Relaxed structures from a DFT study of Sn on As's site in Ga3AlAs4 (P-43m)

They can include metastable forms and reference structures, such as a clean host or a free molecule. Learned potentials proposed many of the starting structures, and made any amorphous part.

A periodic cell (Al6As23Ga18Sn, charge -1), relaxed in HSE06:
48
Lattice="-5.6712 -5.6712 5.6712 -5.6712 5.6712 5.6712 -5.6712 0 -11.3425" pbc="T T T"
As -7.102 1.439 -7.088
Ga -8.47 -2.78 -5.703
Al -5.657 0.023 -5.701
Ga -8.509 2.825 -5.661
Sn -9.94 -4.272 -4.274
As -7.051 -1.371 -4.268
As -9.923 1.413 -4.257
Ga -2.845 -0.004 -2.871
Ga -11.358 -2.777 -2.801
Ga -5.686 -2.822 -2.829
Ga -14.186 0.025 -2.817
Ga -8.506 -0.006 -2.838
Ga -11.326 2.828 -2.845
Ga -5.647 2.813 -2.849
As -9.936 -1.366 -1.376
As -4.248 -1.419 -1.422
As -12.736 1.438 -1.424
As -7.085 1.416 -1.421
As -9.91 4.219 -1.388
Ga -8.496 -2.817 -0.012
Al -11.357 0.025 0.034
Al -5.668 -0.004 -0.019
Ga -8.52 2.799 0.02
As -9.909 -4.253 1.386
As -12.738 -1.443 1.435
As -7.082 -1.401 1.416
As -4.242 1.413 1.368
As -7.088 4.229 1.411
As -9.935 1.413 1.457
Ga -5.668 -2.814 2.845
Ga -8.507 -0.006 2.848
Ga -2.822 0.027 2.8
Ga -5.654 2.8 2.804
Ga -14.142 -0.037 2.882
As -7.114 -4.26 4.213
As -4.231 -1.37 4.221
As -4.255 4.21 4.216
As -9.927 -1.42 4.259
As -12.73 1.412 4.286
As -7.085 1.416 4.252
Al -5.744 5.585 5.585
Ga -8.485 -2.822 5.664
Al -11.338 -0.007 5.692
Al -5.668 -0.003 5.668
Ga -8.532 2.806 5.678
As -7.109 -1.378 7.102
As -9.948 1.411 7.109
As -7.115 4.215 7.075

A periodic cell (Al6As23Ga18Sn, charge +3, net moment 2 μB), relaxed in HSE06:
48
Lattice="-5.6712 -5.6712 5.6712 -5.6712 5.6712 5.6712 -5.6712 0 -11.3425" pbc="T T T"
As -7.13 1.388 -7.04
Ga -8.22 -2.628 -5.875
Al -11.347 0.019 -5.662
Al -5.628 0.048 -5.647
Ga -8.547 2.814 -5.635
Sn -10.262 -3.921 -4.601
As -7.026 -1.377 -4.217
As -9.917 1.387 -4.248
Ga -2.849 -0.048 -2.855
Ga -11.301 2.814 -2.88
Ga -8.492 0.021 -2.832
Ga -5.644 2.817 -2.817
Ga -11.554 -2.621 -2.579
As -12.697 1.386 -1.458
As -7.049 -4.203 -1.389
As -9.877 -1.383 -1.373
As -4.246 -1.424 -1.407
As -7.077 1.418 -1.421
As -9.964 4.247 -1.407
Ga -8.495 -2.834 0.042
Al -11.299 0.043 0.037
Al -5.678 -0.017 -0.017
Ga -8.478 2.819 0.012
As -9.893 -4.241 1.433
As -12.723 -1.441 1.369
As -7.076 -1.409 1.417
As -9.883 1.42 1.44
As -4.269 1.393 1.4
As -7.075 4.25 1.416
Ga -5.674 -2.846 2.798
Ga -8.487 -0.018 2.85
Ga -2.838 0.022 2.807
Ga -11.281 2.83 2.825
Ga -5.69 2.79 2.802
Ga -13.87 -0.277 3.121
As -7.109 -4.22 4.237
As -4.224 4.198 4.21
As -9.924 -1.413 4.254
As -4.291 -1.424 4.253
As -7.082 1.41 4.256
Al -5.9 5.397 5.452
Ga -8.531 2.792 5.648
Ga -8.555 -2.847 5.675
Al -11.328 -0.018 5.683
As -7.121 -1.403 7.064
As -9.939 1.412 7.082
As -7.142 4.192 7.127
Ga -8.546 0.035 8.513

A periodic cell (Al6As23Ga18Sn, charge +2, net moment 3 μB), relaxed in DD-RSH-CAM:
48
Lattice="-5.6712 -5.6712 5.6712 -5.6712 5.6712 5.6712 -5.6712 0 -11.3425" pbc="T T T"
As -7.115 1.388 -7.068
Ga -8.333 -2.66 -5.845
Al -5.646 0.03 -5.667
Ga -8.528 2.825 -5.65
Sn -9.926 -4.261 -4.255
As -9.925 1.4 -4.26
As -7.05 -1.388 -4.231
Ga -2.849 -0.023 -2.859
Ga -11.315 2.825 -2.865
Ga -8.497 0.025 -2.84
Ga -5.646 2.816 -2.822
Ga -11.513 -2.658 -2.668
As -7.045 -4.227 -1.387
As -9.885 -1.386 -1.389
As -4.251 -1.41 -1.414
As -12.726 1.393 -1.439
As -7.077 1.417 -1.419
As -9.956 4.23 -1.389
Ga -8.494 -2.838 0.021
Al -11.321 0.026 0.022
Al -5.678 -0.011 -0.015
Ga -8.484 2.814 0.014
As -9.912 -4.25 1.413
As -12.716 -1.444 1.384
As -7.083 -1.407 1.409
As -1.453 -1.444 1.445
As -9.907 1.413 1.43
As -4.275 1.413 1.389
As -7.08 4.254 1.411
Ga -5.679 -2.838 2.807
Ga -8.497 -0.011 2.841
Ga -2.858 0.025 2.805
Ga -11.303 2.833 2.832
Ga -5.688 2.812 2.814
Ga -13.998 -0.166 3.003
As -7.12 -4.226 4.222
As -4.296 -1.391 4.23
As -9.928 -1.41 4.251
As -7.086 1.414 4.254
Al -5.858 5.498 5.491
Ga -8.523 2.813 5.65
Ga -8.539 -2.838 5.666
Al -11.327 -0.02 5.684
Al -5.676 0.023 5.671
As -7.117 -1.387 7.054
As -9.943 1.421 7.076
Ga -8.533 0.03 8.495
As -9.899 -1.44 9.899

A periodic cell (Al6As23Ga18Sn, charge +1, net moment 2 μB), relaxed in DD-RSH-CAM:
48
Lattice="-5.6712 -5.6712 5.6712 -5.6712 5.6712 5.6712 -5.6712 0 -11.3425" pbc="T T T"
As -7.157 1.406 -7.03
Ga -8.337 -2.783 -5.798
Al -11.347 -0.007 -5.664
Al -5.663 0.031 -5.673
Ga -8.545 2.834 -5.639
As -7.049 -1.394 -4.254
As -9.929 1.396 -4.26
Sn -9.927 -4.204 -4.242
Ga -2.843 -0.01 -2.858
Ga -11.302 2.835 -2.872
Ga -8.508 -0.008 -2.843
Ga -5.646 2.811 -2.83
Ga -11.501 -2.783 -2.73
As -12.684 1.398 -1.476
As -7.05 -4.219 -1.39
As -9.925 -1.412 -1.41
As -4.247 -1.404 -1.413
As -7.085 1.409 -1.427
As -9.941 4.257 -1.406
Ga -8.504 -2.817 0.007
Al -11.314 0.016 0.001
Al -5.672 0.005 -0.009
Ga -8.492 2.821 0.003
As -9.91 -4.252 1.401
As -12.704 -1.451 1.381
As -7.084 -1.394 1.41
As -1.452 -1.438 1.444
As -9.922 1.422 1.423
As -4.259 1.414 1.399
As -7.081 4.255 1.41
Ga -5.673 -2.817 2.819
Ga -8.506 0.004 2.836
Ga -2.858 0.017 2.834
Ga -5.681 2.815 2.819
Ga -11.313 2.854 2.833
Ga -13.994 -0.136 2.953
As -7.116 -4.218 4.226
As -9.933 -1.406 4.252
As -4.263 -1.418 4.257
As -7.081 1.41 4.261
Al -5.842 5.531 5.523
Ga -8.528 -2.818 5.672
Al -11.331 -0.007 5.682
Ga -8.521 2.817 5.66
As -7.126 -1.388 7.084
As -9.945 1.427 7.088
Ga -8.523 0.031 8.497
As -9.914 -1.425 9.906

A periodic cell (Al6As23Ga18Sn, net moment 1 μB), relaxed in DD-RSH-CAM:
48
Lattice="-5.6712 -5.6712 5.6712 -5.6712 5.6712 5.6712 -5.6712 0 -11.3425" pbc="T T T"
As -7.112 -1.437 -9.9
As -7.122 1.423 -7.056
Ga -8.444 -2.757 -5.784
Al -5.649 0.021 -5.682
Ga -8.509 2.83 -5.637
As -7.06 -1.384 -4.274
As -9.924 1.409 -4.257
Sn -9.873 -4.211 -4.217
Ga -2.838 -0.008 -2.855
Ga -11.474 -2.769 -2.795
Ga -5.679 -2.825 -2.838
Ga -8.503 -0.008 -2.843
Ga -11.303 2.829 -2.839
Ga -5.641 2.803 -2.836
As -15.574 -1.42 -1.422
As -9.938 -1.398 -1.412
As -4.257 -1.409 -1.416
As -12.714 1.427 -1.442
As -7.083 1.408 -1.417
As -9.916 4.212 -1.364
Ga -8.502 -2.824 -0.018
Al -11.342 0.011 0.015
Al -5.67 0.006 -0.007
Ga -8.505 2.799 0.03
As -9.902 -4.253 1.397
As -12.704 -1.46 1.419
As -7.093 -1.396 1.404
As -9.934 1.406 1.441
As -4.255 1.433 1.385
As -7.078 4.249 1.417
Ga -5.671 -2.8 2.823
Ga -8.51 -0.001 2.844
Ga -2.843 0.046 2.816
Ga -5.668 2.828 2.828
Ga -14.114 -0.124 2.893
As -7.107 -4.221 4.233
As -4.258 -1.357 4.211
As -9.936 -1.407 4.254
As -12.745 1.413 4.265
As -7.086 1.423 4.258
Al -5.81 5.556 5.558
Ga -8.517 -2.803 5.669
Al -11.343 0.003 5.678
Al -5.671 0.011 5.669
Ga -8.526 2.824 5.671
As -7.136 -1.352 7.08
As -9.957 1.424 7.093
Ga -8.518 0.052 8.513

A periodic cell (Al6As23Ga18Sn, charge -1), relaxed in DD-RSH-CAM:
48
Lattice="-5.6712 -5.6712 5.6712 -5.6712 5.6712 5.6712 -5.6712 0 -11.3425" pbc="T T T"
As -7.104 1.433 -7.078
Ga -8.462 -2.773 -5.714
Al -5.658 0.022 -5.696
Ga -8.512 2.829 -5.66
Sn -9.941 -4.273 -4.275
As -7.048 -1.371 -4.267
As -9.926 1.411 -4.26
Ga -2.847 -0.004 -2.871
Ga -11.371 -2.771 -2.793
Ga -5.685 -2.825 -2.83
Ga -14.188 0.025 -2.816
Ga -8.507 -0.005 -2.838
Ga -11.324 2.832 -2.848
Ga -5.647 2.814 -2.846
As -9.936 -1.365 -1.375
As -4.252 -1.417 -1.421
As -12.728 1.434 -1.427
As -7.082 1.412 -1.418
As -9.915 4.221 -1.382
Ga -8.497 -2.817 -0.012
Al -11.354 0.023 0.031
Al -5.669 -0.005 -0.018
Ga -8.518 2.802 0.019
As -9.912 -4.253 1.385
As -12.73 -1.444 1.429
As -7.081 -1.401 1.415
As -4.246 1.41 1.367
As -7.085 4.233 1.41
As -9.935 1.412 1.451
Ga -5.668 -2.817 2.845
Ga -8.507 -0.006 2.847
Ga -2.821 0.027 2.8
Ga -5.656 2.801 2.804
Ga -14.132 -0.047 2.889
As -7.114 -4.263 4.213
As -4.237 -1.365 4.219
As -4.261 4.212 4.218
As -9.926 -1.419 4.261
As -12.726 1.409 4.292
As -7.083 1.412 4.255
Al -5.744 5.589 5.585
Ga -8.484 -2.824 5.665
Al -11.336 -0.008 5.692
Al -5.667 -0.002 5.668
Ga -8.533 2.806 5.676
As -7.111 -1.371 7.096
As -9.949 1.409 7.104
As -7.114 4.217 7.07

A periodic cell (Al6As23Ga18Sn, charge +3, net moment 2 μB), relaxed in DD-RSH-CAM:
48
Lattice="-5.6712 -5.6712 5.6712 -5.6712 5.6712 5.6712 -5.6712 0 -11.3425" pbc="T T T"
As -7.126 1.382 -7.038
Ga -8.22 -2.637 -5.861
Al -11.347 0.018 -5.662
Al -5.627 0.052 -5.646
Ga -8.549 2.812 -5.642
Sn -10.216 -3.997 -4.549
As -9.92 1.385 -4.253
As -7.02 -1.369 -4.218
Ga -11.305 2.812 -2.882
Ga -8.492 0.024 -2.832
Ga -2.845 -0.042 -2.849
Ga -5.647 2.823 -2.82
Ga -11.546 -2.628 -2.584
As -12.697 1.38 -1.455
As -7.05 -4.199 -1.394
As -9.876 -1.379 -1.37
As -4.251 -1.414 -1.402
As -7.075 1.421 -1.42
As -9.975 4.261 -1.416
Ga -8.493 -2.83 0.042
Al -11.299 0.043 0.031
Al -5.683 -0.013 -0.016
Ga -8.48 2.828 0.005
As -9.893 -4.24 1.433
As -12.725 -1.434 1.357
As -7.072 -1.407 1.418
As -9.889 1.422 1.431
As -4.273 1.389 1.399
As -7.074 4.26 1.409
Ga -5.671 -2.847 2.802
Ga -8.488 -0.013 2.845
Ga -2.845 0.017 2.815
Ga -11.279 2.837 2.824
Ga -5.696 2.791 2.797
Ga -13.887 -0.255 3.096
As -7.099 -4.222 4.249
As -4.229 4.201 4.209
As -9.925 -1.408 4.255
As -4.294 -1.428 4.267
As -7.079 1.406 4.259
Al -5.903 5.387 5.455
Ga -8.535 2.791 5.646
Ga -8.554 -2.846 5.678
Al -11.331 -0.018 5.676
As -7.115 -1.401 7.062
As -9.945 1.408 7.076
As -7.147 4.192 7.128
Ga -8.545 0.032 8.507
